{"compound": "trigonal Al3As2Sb", "space_group": "P3m1", "method": "DFT-LDA", "electron effective mass [electron masses]": 0.19}
{"compound": "cubic BaPO3", "space_group": "Fm-3m", "method": "SevenNet-l3i5 (machine-learned potential)", "formation energy [eV per atom]": -1.85}
{"compound": "monoclinic SrPtP2", "space_group": "P2/m", "method": "optB88-vdW", "volume [Å³ per atom]": 21.9}
{"compound": "Lu3GaAlN5", "space_group": "I4mm", "system": "on the lattice of Sc3GaAlN5", "method": "r2SCAN meta-GGA", "density of states within about 0.2 eV of the Fermi level [states/eV per atom]": 0.015}